According to HSE, AuTiF6 in C2/m has a calculated Eg (monolayer) of 3.00 eV.

At the r²SCAN+rVV10 level, BiAtCl2 in C2/m shows a calculated Eg (monolayer) of 2.95 eV, a calculated lowest single-layer direct bandgap of 3.07 eV and a calculated monolayer band gap with spin-orbit coupling of 1.73 eV.

At the HSE level, C4H5LiO2 in C2/c shows a calculated Eg (monolayer) of 5.24 eV.

According to HSE, ZrRb2Br8 in C2/m has a calculated Eg (monolayer) of 3.09 eV.

At the HSE level, Yb(H2PO2)3 in C2/m shows a calculated Eg (monolayer) of 4.85 eV.

At the r²SCAN+U+rVV10 level, MoOF2 in Immm shows a calculated Eg (monolayer) of 0.00 eV and a calculated monolayer band gap in one spin channel of 4.85 eV.

According to r²SCAN+rVV10, AgCuSr2 in R3m has a calculated Eg (monolayer) of 0.00 eV.

According to HSE, TcHgBr4 in P-1 has a calculated Eg (monolayer) of 1.73 eV.